DFT-r2SCAN gives an isolated Ag impurity in hexagonal MoP (remark: it replaces Mo; with a chemical potential of -1.16 eV for the replaced atom) a solution energy relative to the elemental solute of 2.25 eV. r²SCAN+rVV10 with HSE06 band edges gives the S_P defect in K5AuP2 (space group P6_3/mmc) (growth conditions giving the lowest defect formation energy) a defect formation enthalpy with the Fermi energy at midgap of 0.89 eV. r²SCAN with HSE06 band edges gives S on N's site in SrC2O2N2 (space group R3c) (site 18b at 0.02 0.12 0.64) a number of unpaired electrons (q = +1) of 0.00, a number of unpaired electrons (q = 0) of 1 and a number of unpaired electrons (q = -1) of 0.00. DFT-HSE06 gives the (20-1) surface of Ga4SnO8 (space group C2/m) (ending in O over Ga, from the bulk band edges) an electron affinity of 5.84 eV. DFT-HSE06 predicts that the (210) surface of Ag2B2Se3S (space group C2) (ending in S over Ag, from the bulk band edges) has an ionisation energy of 5.86 eV. r²SCAN with HSE06 band edges predicts that S on N's site in Mg2VN3 (space group Cmc21) (site 8b at 0.15 0.18 0.58, in the growth that favours it most) (remark: further charges may be stable) has a defect formation enthalpy with the Fermi energy at midgap of 1.28 eV. DFT-HSE06 predicts that the v_O–v_O pair in cassiterite (SnO2) has a total magnetisation (charge state +2) of 0 μB. DFT-r2SCAN gives the v_Au⁰ defect in Sc8PtAu2 (space group C2/m) (under gold-rich conditions) an energy of formation of 3.09 eV.